{"formula": "AgZnFeF6", "sg": "P-31c, no. 163", "xc": "r²SCAN+U", "dNN(Fe–F) [angstrom]": 1.95, "dNN(Zn–F) [angstrom]": 2.03, "dNN(Ag–F) [angstrom]": 2.46}
{"formula": "Pd4CuAl5", "sg": "P4/mmm", "xc": "r2SCAN", "ΔHf [eV/atom]": -0.76}
{"formula": "MnNi14Cu", "sg": "P4/mmm, no. 123", "xc": "r2SCAN", "average QTAIM charge of Mn [e]": 0.67, "average QTAIM charge of Ni [e]": -0.05, "average QTAIM charge of Cu [e]": 0.05}
{"formula": "KLa2GaO5", "sg": "I4/mcm, no. 140", "xc": "r2SCAN", "splitting of the top two valence bands [eV]": 0.06}
{"formula": "La2BiO5", "sg": "C2, no. 5", "xc": "r²SCAN + SOC", "valence-band spin splitting [meV]": 66, "conduction band spin-splitting energy [meV]": 0.00, "spin-splitting coefficient α for conduction electrons [eV Å]": 0.07}
{"formula": "La2Pd4Al3Ge", "sg": "P-4m2, no. 115", "xc": "r2SCAN", "mean atomic volume [Å^3/atom]": 19.6}
{"formula": "LiAg2GaF6", "sg": "P2_1/c, no. 14", "xc": "r2SCAN", "density of states effective mass for electrons [mₑ]": 0.49, "effective density of states at the conduction band edge at 300 K [cm^-3]": 8.6e+18, "ΔE to next CB [eV]": 2.83, "effective mass of a hole (m*h) [mₑ]": 8.4, "effective hole mass for density of states calculations [mₑ]": 21, "Nv at 300 K [cm^-3]": 2.5e+21}
{"formula": "CsYAs2S7", "sg": "C2, no. 5", "xc": "HSE06", "calculated energy gap [eV]": 2.64}